Calculated properties

aqueous [TaO(C3H7NO2)(OH)3(H2O)], distorted octahedral, singlet, ligand bound by 1 carboxyl O, protonated at amine N; ligand, in any protonation state: L-alaninate
functional: ωB97M-V/SMD//B3LYP-D4 with no outer waters
ligand carboxyl O–Ta Wiberg bond order: 0.39
Ta–oxo bond order (Wiberg): 1.68
lowest Ta–OH Wiberg bond index: 0.75
largest Ta–O(hydroxo) Wiberg bond index: 0.80
Ta–OH2 Wiberg bond index: 0.20

amorphous HfO2 with 6.7 OH per nm², tetrakis(dimethylamido)hafnium adsorbed on a full inhibitor layer of pyrrole (bound by pyrrole + OH* → C4H4N* + H2O; 3.3 per nm²), 1.19 nm² cell
functional: rev-vdW-DF2//r2SCAN+rVV10
remark: not checked against measurements; one patch of a glass that a learned potential made
molecular ΔE_ads (negative for binding): -0.84 eV

1L-MoS₂, one impact of a neutral 15 eV Ar atom, incident along the normal, aimed at a point 0.1 Å from the middle of the widest gap between the top atoms, on a line that passes 1.73 Å from S at the top and 1.87 Å from S at the top, slab at 0 K, depths below the host's highest atom, negative above it
functional: r2SCAN molecular dynamics
remark: one trajectory, not a mean
depth coordinate of the projectile at time 78.1 fs: -0.82 Å
depth coordinate of the projectile at time 93.9 fs: -1.50 Å
depth coordinate of the projectile at time 106.7 fs: -2.15 Å
depth coordinate of the projectile at time 119.1 fs: -2.80 Å

gaseous borazine
functional: ωB97X-D3(BJ)
B-H bond distance: 1.198 Å
B-N bond distance: 1.430 Å
N-H bond distance: 1.007 Å

SiHCl₂ adsorbate on Mo(321)
functional: rev-vdW-DF2
net Bader charge of the adsorbate: -0.89 e
work-function difference between the surface with and without the adsorbate, one adsorbate per 1.11 nm²: 0.12 eV
highest unscaled harmonic adsorbate frequency ω_max: 1400 cm^-1

gas-phase dissociative ionization e⁻ + GaMe2(OSiH3) → GaMe(OSiH3)⁺ + CH3 + 2 e⁻
functional: ωB97M-V//ωB97X-D3(BJ)
remark: not checked against measurements
reaction threshold energy from thermochemistry at 0 K: 9.81 eV

gaseous Ru(acac)2(CO), name: bis(acetylacetonato)(carbonyl)ruthenium
functional: ωB97M-V//ωB97X-D3(BJ)
remark: not checked against measurements; spin-contaminated
first VDE of the corresponding monoanion: 1.98 eV

the aqueous cleavage of the Si-C bond of Si(OH)3-CH3 (a cluster model of a low-k organosilicate) by acid hydrolysis with H3O⁺, 3 further explicit waters, etchant at 1 mol/L, dissociative path
functional: PBE0-D3(BJ)/SMD//B3LYP-D4
remark: this method missed its lab check; no saddle was found, so a constrained structure stands in for it; probably too high, as the hydronium must stay beside the bond
relative free energy of TS2 at 25 °C (Si-O bond formation, separated reactants taken as zero): 144.4 kJ mol⁻¹

indium zinc oxide (amorphous, 5 In per 1 Zn), O vacancy (charge +1; the missing O was bonded to 2 In and 1 Zn; nearest metals In at 1.6 Å, Zn at 2.1 Å, In at 2.5 Å, In at 2.6 Å and Zn at 2.7 Å)
functional: HSE06 on r2SCAN geometries
remark: not checked against measurements; a learned potential made the glass; it may ionize in a larger cell; this form is never the stable one in HSE06
root-mean-square width of the entire electron spin resonance spectrum arising from indium, gallium and hydrogen hyperfine interactions: 205.2 mT
overall ESR hyperfine broadening from In, Ga and H nuclei (standard deviation σ, single dominant nucleus excluded): 42.9 mT
fractional spin participation ratio in a supercell of approximately 170 atoms: 0.062

K_i in amorphous Si₄O₅N₂, charge +1, Fermi level at mid-gap, mean over cells' lowest sites
functional: r2SCAN+rVV10 on r2SCAN geometries
remark: not checked against measurements; a learned potential made the glass
formation energy in the K-rich limit (bulk K reference): -2.31 eV
E_sol (ref. free K atom): -3.23 eV

AlMe2(OiPr) adsorbed on TiN(111), with a full layer of NH in the places of the next N, coverage 1.08 per nm², intact
functional: r2SCAN+rVV10
remark: not checked against measurements; an idealized termination; counts from the monomer, though the vapour can be largely dimers
ΔE_ads (negative means binding): -1.39 eV

Nb-doped polar orthorhombic (Pca2_1) Hf₀.₅Zr₀.₅O₂ with Nb on 12.5% of the cation sites and compensating vacancies on 3.12% of the cation sites, stress-free, one quasi-random Zr14Hf13Nb4O64 cell, single domain, axis 1 the long one and 3 along the polarization as counted from fluorite
functional: r2SCAN+rVV10
remark: not checked against measurements
piezoelectric tensor component d33: -3.2 pm/V
piezoelectric tensor component d31: -5.7 pm/V
piezoelectric tensor component d32: -4.1 pm/V
piezoelectric tensor component d15: -4.1 pm/V
piezoelectric tensor component d24: 5.4 pm/V
effective d33,f of a film clamped by its substrate, along c: -5.86 pm/V

an isolated pair of neutral Zr and Ru atoms, lowest electronic state found, relative to the separate atoms
functional: scalar-relativistic LDA
remark: not checked against measurements
pair potential V(r) at r = 0.3 Å: 10480.4 eV
pair potential V(r) at r = 0.35 Å: 7119.4 eV
pair potential V(r) at r = 0.4 Å: 5050.5 eV
pair potential V(r) at r = 0.45 Å: 3539.5 eV
pair potential V(r) at r = 0.5 Å: 2545.8 eV
pair potential V(r) at r = 0.6 Å: 1429.1 eV

slab model of the antipolar orthorhombic Pbca ZrO₂ (010) surface (free-standing, 6 cation layers), indexed on a 10.1 × 5.3 × 5.1 Å cell, with 5 H2O taken up on each face per 51 Å² cell
functional: r2SCAN+rVV10
remark: not checked against measurements
formation energy relative to monoclinic P21/c bulk and gas-phase H₂O at 0 K: -51.8 meV per cation
total energy of the corresponding bulk phase relative to the bulk m-phase (P21/c): 21.0 meV per cation

amorphous SiOCN with 11% H (modelled as Si40O40N18C10H14), one CH4 molecule, at one cell's lowest site, centred 2.94 Å from the nearest atom of the undisturbed glass, closest contact H to H 2.45 Å, at rest
functional: r2SCAN+rVV10
remark: the glass is a bond-switching model
sum of the net Bader charges of the molecule's atoms: -0.01 e
longest molecular bond length: 1.094 Å
maximum displacement d_max of any glass atom: 0.97 Å
E_strain (glass): -0.01 eV

AlMe3 adsorbed on the bare (111) surface of Cu₂O, coverage 0.81 per nm², reacted: split into AlCH3 (on O), CH3 (on O) and CuCH3O (with CuO from the surface, unbound), 2 Al-C bonds opened
functional: RPBE-D3//r2SCAN+rVV10
remark: not checked against measurements; counts from the monomer, though the vapour can be largely dimers; other products may be lower
reactive adsorption energy from the gas (negative if exothermic): -4.67 eV

TiSi₂ (titanium disilicide) (Fddd), Al-for-Si substitution (AlSi)
functional: r²SCAN
remark: not checked against measurements
dissolution energy of Al with elemental bulk Al and Si as reference states: 0.35 eV

gas-phase reaction HN(CH3)2 → CH3NH + CH3
functional: ωB97M-V//PBE0-D3(BJ)
Δ_rH(298 K): 339.7 kJ mol⁻¹

β-trisilicon tetranitride, Ge-vacancy pair (GeSi–VN), on the N site with 3 Si neighbours at a mean 1.74 Å, net spin 0 μB at charge -1 and 1 μB at charge -2, in a metastable form at charge -1
functional: r²SCAN
generalised configuration coordinate offset ΔQ between the -1 and -2 charge states: 2.01 amu^½ Å
max. atomic displacement, -1/-2: 0.20 Å

the gas-phase dissociative ionization e⁻ + CrO2Cl → CrOCl + O⁺ + 2 e⁻
functional: ωB97M-V//ωB97X-D3(BJ)
remark: not checked against measurements; the double hybrid and the other functionals disagree
reaction threshold energy from thermochemistry at 0 K: 17.96 eV

monoclinic (P21/c) ZrO2 with Cr on 18.8% of the cation sites and compensating vacancies on 4.69% of the O sites, stress-free, one quasi-random Zr26Cr6O61 cell
functional: HSE
remark: not checked against measurements
theoretical band gap E_g (counting any defect levels): 3.12 eV

indium zinc oxide (amorphous, 2 In per 1 Zn), In atom (bonded to 6 O; 3.24 Å from the defect) at an O vacancy holding one H (charge +1; as H on metal; the missing O was bonded to 3 In; nearest metals In at 2.0 Å, In at 2.1 Å, In at 2.8 Å, In at 3.3 Å and In at 3.7 Å)
functional: LAK on r2SCAN geometries
remark: such values missed their lab check, which had only other elements; a learned potential made the glass
¹¹⁵In C_Q: -172 MHz

V_O+2H near the interface of a-SiO₂ on a-InGaZnO₄ (model 2), 1.7 Å into the amorphous SiO2 from interface 1
functional: TASK
remark: one site in one model; shallow levels aren't counted; the passivant doesn't stay bonded at the defect; includes a wider rearrangement of the stack; its depth differs with its charge
lowest-formation-energy charge state with the Fermi level at the valence band edge of amorphous InGaZnO₄: 4 e
equilibrium charge state at E_F = E_C in a-InGaZnO₄: 0.00 e

amorphous InGaZnO4 of low density (5.24 g/cm³), Zn atom (bonded to 4 O; 3.90 Å from the defect) at an O vacancy holding two H (charge 0; as two H on metals; the missing O was bonded to 2 In and 2 Zn; nearest metals Zn at 2.1 Å, In at 2.2 Å, Zn at 2.6 Å, In at 3.2 Å and Ga at 3.4 Å)
functional: r²SCAN
remark: not checked against measurements; a learned potential made the glass; includes a lasting rearrangement of the glass; with the core hole its sign may differ
initial-state contribution to the Zn 1s binding energy shift from the average over Zn atoms in the defect-free film: 0.18 eV
initial-state ΔBE(Zn 1s) vs. the same atom without the defect: 0.03 eV